Ge₂Si₃C₃Sn₂ (space group R3m) by DFT (r2SCAN) -> mean density of states in a window of roughly ±0.4 eV centred on EF 0.065 states/eV per atom
Zr₃C₂ (space group R3̄c), Cᵢ⁰, 30-atom simulation cell by DFT (PBEsol) -> mean density of states in a window of roughly ±0.4 eV centred on EF 0.504 states/eV per atom
CoNi2Al3 (space group P-3m1) by DFT (r2SCAN) -> mean density of states in a window of roughly ±0.4 eV centred on EF 0.569 states/eV per atom
TiMo₃CN₃ (space group P3m1), W_Mo (site 1 of 3), with 8.33% tungsten by DFT (r2SCAN) -> mean density of states in a window of roughly ±0.4 eV centred on EF 0.471 states/eV per atom
TeSe (space group P4/mmm) by WC -> mean density of states in a window of roughly ±0.4 eV centred on EF 0.606 states/eV per atom
HfMoCO (space group P3m1), Nb_Hf, with 25% niobium by DFT (LDA) -> mean density of states in a window of roughly ±0.4 eV centred on EF 0.409 states/eV per atom
ordered Sn₀.₁₂₅Si₀.₈₇₅ (space group P3m1), P_Si (site 1 of 7), sublattice concentration 1/28 by rSCAN -> mean density of states in a window of roughly ±0.4 eV centred on EF 0.139 states/eV per atom
LiIn (space group Pm-3m) by DFT (PBE) -> mean density of states in a window of roughly ±0.4 eV centred on EF 0.325 states/eV per atom
Zr₅AgSb₃ (space group P6₃/mcm), Hf_Zr (14-fold site), with 10% hafnium by DFT (PBEsol) -> mean density of states in a window of roughly ±0.4 eV centred on EF 0.655 states/eV per atom
Pr₂SnGe₂ (space group P4/mbm) by DFT (r2SCAN) (remark: doubtful) -> mean density of states in a window of roughly ±0.4 eV centred on EF 1.245 states/eV per atom
TaNbC (space group P3m1), Sc_Nb, sublattice concentration 1/9 by DFT (PBEsol) -> mean density of states in a window of roughly ±0.4 eV centred on EF 0.436 states/eV per atom
Sc₃P₂ (space group P4/m) by DFT (PBE) -> mean density of states in a window of roughly ±0.4 eV centred on EF 0.842 states/eV per atom
C14 HfAl₂ (space group P6₃/mmc), Va_Hf⁰, 36-atom simulation cell by DFT (LDA) -> mean density of states in a window of roughly ±0.4 eV centred on EF 0.363 states/eV per atom
TiNbCo₄ (space group F4̄3m), Hf_Nb, sublattice concentration 1/4 by optB88-vdW -> mean density of states in a window of roughly ±0.4 eV centred on EF 1.433 states/eV per atom
Pt₃SSe₅ (space group P3m1) by optB88-vdW -> mean density of states in a window of roughly ±0.4 eV centred on EF 0.229 states/eV per atom
ordered W₀.₅Mo₀.₅C (space group Pmm2) by DFT (PBEsol) -> mean density of states in a window of roughly ±0.4 eV centred on EF 0.190 states/eV per atom
hcp Mg by DFT (r2SCAN) -> mean density of states in a window of roughly ±0.4 eV centred on EF 0.354 states/eV per atom
Bi (space group Im-3m) by DFT (PBEsol) (remark: doubtful) -> mean density of states in a window of roughly ±0.4 eV centred on EF 0.613 states/eV per atom
Si₄Ge₃C (space group P4̄3m) by GFN1-xTB (tight binding) -> mean density of states in a window of roughly ±0.4 eV centred on EF 0.168 states/eV per atom, maximum zone-centre phonon frequency ω_max of the modelled cell 428.4 cm-1, ΔE_mix vs. F4̄3m SiGe and F4̄3m SiC 138.2 meV per atom
Zr₂Ta₅C₇ (space group P1̄), Va_C⁰ (site 3 of 4), 28-atom simulation cell by DFT (r2SCAN) -> mean density of states in a window of roughly ±0.4 eV centred on EF 0.278 states/eV per atom
Nb6PbSn (space group Pm-3) by DFT (PBE) (remark: doubtful: the average over energy may be far from the value at the Fermi level itself, and can even change the other way) -> mean density of states in a window of roughly ±0.4 eV centred on EF 1.051 states/eV per atom
TaSTe (space group I4̄m2) by vdW-DF2 -> mean density of states in a window of roughly ±0.4 eV centred on EF 0.592 states/eV per atom
HfTe₂ (space group P3̄m1), Bi_Te, sublattice concentration 1/18 by PBE+D3(BJ) -> mean density of states in a window of roughly ±0.4 eV centred on EF 0.337 states/eV per atom
W₂Si₃C₅ (space group R3m), B_Si (site 2 of 3), sublattice concentration 1/12 by optB86b-vdW -> mean density of states in a window of roughly ±0.4 eV centred on EF 0.262 states/eV per atom
HfTa2C3 (space group P-3m1), neutral Ta vacancy, 24-atom cell by DFT (r2SCAN) -> mean density of states in a window of roughly ±0.4 eV centred on EF 0.216 states/eV per atom
beta1-Cu₃Al (space group Fm3̄m), Va_Al⁰, 32-atom simulation cell by r²SCAN+D3(BJ)-ATM -> mean density of states in a window of roughly ±0.4 eV centred on EF 0.257 states/eV per atom
Pd₆Ge₂Si (space group P3) by DFT (r2SCAN) -> mean density of states in a window of roughly ±0.4 eV centred on EF 0.213 states/eV per atom
HfRh3 (space group Pm-3m), Zr substituting for Hf, 1 in 8 by DFT (r2SCAN) -> mean density of states in a window of roughly ±0.4 eV centred on EF 0.800 states/eV per atom
Fe2Co3Ni3 (space group P-4m2), Li substituting for Ni (next to 4 Co, 4 Fe and 4 Ni), 16.7% Li by optB88-vdW -> mean density of states in a window of roughly ±0.4 eV centred on EF 0.918 states/eV per atom, spin polarization ratio near the Fermi energy -37.08 %, total magnetization of the cell 21.96 μB, max. atomic spin moment ms 2.608 μB
In₃AsSbP (space group Cmc2₁) by DFT (r2SCAN) -> mean density of states in a window of roughly ±0.4 eV centred on EF 0.388 states/eV per atom
HfNb₂CN₂ (space group P3̄m1) by DFT (PBEsol) -> mean density of states in a window of roughly ±0.4 eV centred on EF 0.361 states/eV per atom
WCoSi₄ (space group P4/mmm), Al_Co, sublattice concentration 1/4 by DFT (PBEsol) -> mean density of states in a window of roughly ±0.4 eV centred on EF 0.427 states/eV per atom